Crystal; Space group; System; Method; WF [eV]
cubic Co2HfGa (111); Fm-3m; Co-terminated, with Ga beneath; r2SCAN; 3.7
tetragonal lanthanum nickel borocarbide (LaNi2B2C); I4/mmm; (001) face, B-terminated, with 2 Ni beneath; r2SCAN; 5.2
monoclinic Pd5B2 (110); C2/c; terminated by 2 Pd, with PdB beneath; r2SCAN; 4.5
B2 GdCu (111); -; Gd-terminated, with Cu beneath; r2SCAN; 2.4